Calculations on Ti3Mo5 (Imm2) with r²SCAN yield a volume of 15.7 Å³/atom.